[binary-encounter-Bethe (BEB) theory on G0W0 levels//ωB97X-D3(BJ)] gaseous As(tBu), name: (tert-butyl)arsenic (remark: not checked against measurements): total electron-impact ionization cross section at 70 eV = 16.2 Å², total electron-impact ionization cross section at 100 eV = 15.3 Å², total electron-impact ionization cross section at 200 eV = 11.7 Å², total electron-impact ionization cross section at 500 eV = 6.68 Å², total electron-impact ionization cross section at 1000 eV = 4.00 Å²
[binary-encounter-Bethe (BEB) theory on G0W0 levels//ωB97X-D3(BJ)] gaseous GeFBr2, name: dibromofluorogermyl radical (remark: not checked against measurements): total electron-impact ionization cross section at 70 eV = 12.3 Å², total electron-impact ionization cross section at 100 eV = 11.7 Å², total electron-impact ionization cross section at 200 eV = 9.08 Å², total electron-impact ionization cross section at 500 eV = 5.24 Å², total electron-impact ionization cross section at 1000 eV = 3.15 Å²
[binary-encounter-Bethe (BEB) theory on G0W0 levels//ωB97X-D3(BJ)] gaseous SeMe(NEt2), name: (diethylamido)(methyl)selenium (remark: not checked against measurements): total electron-impact ionization cross section at 70 eV = 22.3 Å², total electron-impact ionization cross section at 100 eV = 21.4 Å², total electron-impact ionization cross section at 200 eV = 16.6 Å², total electron-impact ionization cross section at 500 eV = 9.55 Å², total electron-impact ionization cross section at 1000 eV = 5.74 Å²
[binary-encounter-Bethe (BEB) theory on G0W0 levels//ωB97X-D3(BJ)] gaseous Sn(SMe)4, name: tetrakis(methanethiolato)tin (remark: not checked against measurements): total electron-impact ionization cross section at 70 eV = 33.1 Å², total electron-impact ionization cross section at 100 eV = 31.0 Å², total electron-impact ionization cross section at 200 eV = 23.3 Å², total electron-impact ionization cross section at 500 eV = 13.1 Å², total electron-impact ionization cross section at 1000 eV = 7.78 Å²
[binary-encounter-Bethe (BEB) theory on G0W0 levels//ωB97X-D3(BJ)] gaseous CuCl(NCMe), name: (acetonitrile)chlorocopper (remark: not checked against measurements): total electron-impact ionization cross section at 70 eV = 13.0 Å², total electron-impact ionization cross section at 100 eV = 13.3 Å², total electron-impact ionization cross section at 200 eV = 11.6 Å², total electron-impact ionization cross section at 500 eV = 7.58 Å², total electron-impact ionization cross section at 1000 eV = 4.83 Å²
[binary-encounter-Bethe (BEB) theory on G0W0 levels//ωB97X-D3(BJ)] gaseous TaF2Cl2, name: dichlorodifluorotantalum (remark: not checked against measurements): total electron-impact ionization cross section at 70 eV = 13.0 Å², total electron-impact ionization cross section at 100 eV = 12.9 Å², total electron-impact ionization cross section at 200 eV = 10.6 Å², total electron-impact ionization cross section at 500 eV = 6.44 Å², total electron-impact ionization cross section at 1000 eV = 3.96 Å²
[binary-encounter-Bethe (BEB) theory on G0W0 levels//ωB97X-D3(BJ)] gaseous SiI4, name: silicon tetraiodide (remark: not checked against measurements): total electron-impact ionization cross section at 70 eV = 24.5 Å², total electron-impact ionization cross section at 100 eV = 22.2 Å², total electron-impact ionization cross section at 200 eV = 15.9 Å², total electron-impact ionization cross section at 500 eV = 8.62 Å², total electron-impact ionization cross section at 1000 eV = 5.05 Å²
[binary-encounter-Bethe (BEB) theory on G0W0 levels//ωB97X-D3(BJ)] gaseous GaH2(SMe), name: dihydrido(methanethiolato)gallium (remark: not checked against measurements): total electron-impact ionization cross section at 70 eV = 11.1 Å², total electron-impact ionization cross section at 100 eV = 10.6 Å², total electron-impact ionization cross section at 200 eV = 8.33 Å², total electron-impact ionization cross section at 500 eV = 5.00 Å², total electron-impact ionization cross section at 1000 eV = 3.10 Å²
[binary-encounter-Bethe (BEB) theory on G0W0 levels//ωB97X-D3(BJ)] gaseous GaH2Ph, name: dihydrido(phenyl)gallium (remark: not checked against measurements): total electron-impact ionization cross section at 70 eV = 18.1 Å², total electron-impact ionization cross section at 100 eV = 17.5 Å², total electron-impact ionization cross section at 200 eV = 13.9 Å², total electron-impact ionization cross section at 500 eV = 8.31 Å², total electron-impact ionization cross section at 1000 eV = 5.12 Å²
[binary-encounter-Bethe (BEB) theory on G0W0 levels//ωB97X-D3(BJ)] gaseous B(OiPr), name: isopropoxoboron (remark: not checked against measurements): total electron-impact ionization cross section at 70 eV = 11.6 Å², total electron-impact ionization cross section at 100 eV = 11.3 Å², total electron-impact ionization cross section at 200 eV = 9.10 Å², total electron-impact ionization cross section at 500 eV = 5.38 Å², total electron-impact ionization cross section at 1000 eV = 3.28 Å²
[binary-encounter-Bethe (BEB) theory on G0W0 levels//ωB97X-D3(BJ)] gaseous GeCl(NMe2), name: chloro(dimethylamido)germanium (remark: not checked against measurements): total electron-impact ionization cross section at 70 eV = 15.6 Å², total electron-impact ionization cross section at 100 eV = 14.9 Å², total electron-impact ionization cross section at 200 eV = 11.5 Å², total electron-impact ionization cross section at 500 eV = 6.57 Å², total electron-impact ionization cross section at 1000 eV = 3.94 Å²
[binary-encounter-Bethe (BEB) theory on Hartree-Fock orbitals with an ωB97M-V threshold] gaseous ScEt2(OH), name: diethyl(hydroxo)scandium (remark: not checked against measurements): total electron-impact ionization cross section at 70 eV = 16.9 Å², total electron-impact ionization cross section at 100 eV = 16.5 Å², total electron-impact ionization cross section at 200 eV = 13.2 Å², total electron-impact ionization cross section at 500 eV = 7.76 Å², total electron-impact ionization cross section at 1000 eV = 4.71 Å²
[binary-encounter-Bethe (BEB) theory on G0W0 levels//ωB97X-D3(BJ)] gaseous SiCl2(PH3), name: dichloro(phosphine)silicon (remark: not checked against measurements): total electron-impact ionization cross section at 70 eV = 15.9 Å², total electron-impact ionization cross section at 100 eV = 14.8 Å², total electron-impact ionization cross section at 200 eV = 11.0 Å², total electron-impact ionization cross section at 500 eV = 6.13 Å², total electron-impact ionization cross section at 1000 eV = 3.63 Å²
[binary-encounter-Bethe (BEB) theory on G0W0 levels//ωB97X-D3(BJ)] gaseous ScI2(OH), name: hydroxodiiodoscandium (remark: not checked against measurements): total electron-impact ionization cross section at 70 eV = 16.7 Å², total electron-impact ionization cross section at 100 eV = 15.5 Å², total electron-impact ionization cross section at 200 eV = 11.6 Å², total electron-impact ionization cross section at 500 eV = 6.57 Å², total electron-impact ionization cross section at 1000 eV = 3.93 Å²
[binary-encounter-Bethe (BEB) theory on Hartree-Fock orbitals with an ωB97M-V threshold] gaseous SeCl(NiPr2), name: chloro(diisopropylamido)selenium (remark: not checked against measurements): total electron-impact ionization cross section at 70 eV = 24.5 Å², total electron-impact ionization cross section at 100 eV = 23.7 Å², total electron-impact ionization cross section at 200 eV = 18.7 Å², total electron-impact ionization cross section at 500 eV = 10.8 Å², total electron-impact ionization cross section at 1000 eV = 6.54 Å²